SCAN gives an ultrathin sheet of InAlSe<sub>3</sub> (remark: doubtful) an EA of 5.02 eV.
HISS gives the (110) face of Sr<sub>2</sub>CaBN<sub>3</sub> (P4/mmm) (13.0 Å thick) an EA of 1.20 eV.
hybrid DFT (HSE06) predicts that the (100) surface of Hg2SnSiAs4 (I-4) (12.0 Å film) has an EA of 4.16 eV.
DFT (PBEsol) predicts that S substituting for Se (next to 2 Hf and 1 Te) in a sheet of HfTeSe4 (1 in 24) has an EA of 4.52 eV.
r2SCAN+rVV10 gives the (010) face of Ag<sub>2</sub>SiSe<sub>3</sub> (P2<sub>1</sub>/c) (10.3 Å thick) an EA of 3.77 eV.
PBEsol+D3 predicts that the (11-20) surface of Mg2Cd3Te5 (R3m) (4.6 Å film) has an EA of 3.12 eV.
rev-vdW-DF2 gives the (010) face of GaAl<sub>4</sub>P<sub>2</sub>Sb<sub>3</sub> (Cm) (6.2 Å thick) an EA of 5.05 eV.
hybrid DFT (HSE06) gives the (010) surface of GaAl3P2Sb2 (Cm) (8.2 Å film) an EA of 4.00 eV.
rVV10 gives a sheet of HfZr3Se8 (R-3m) (3 layers) an EA of 5.38 eV.
SCAN predicts that an ultrathin sheet of TiS<sub>3</sub> has an EA of 5.03 eV.
HISS predicts that the (100) face of Cd<sub>2</sub>Zn<sub>3</sub>S<sub>5</sub> (C2) (13.2 Å thick) has an EA of 4.03 eV.
DFT (r2SCAN) gives a sheet of InSbSe3 (remark: doubtful) an EA of 4.51 eV.
DFT (PBEsol) gives the (100) face of Cd<sub>3</sub>Zn<sub>2</sub>S<sub>3</sub>Te<sub>2</sub> (I-4m2) (8.4 Å thick) an EA of 4.14 eV.
DFT (PBEsol) gives the (001) face of CsYbI<sub>3</sub> (Pnma) (16.6 Å thick) an EA of 2.68 eV.
vdW-DF3-opt2 gives the (10-10) face of Cs<sub>3</sub>ClBr<sub>2</sub> (P-3m1) (13.0 Å thick) an EA of 2.22 eV.
DFT (PBEsol) gives the (001) face of Ge<sub>2</sub>Si<sub>5</sub> (C2/m) (H-passivated thin film, t = 17.6 Å) an EA of 3.83 eV.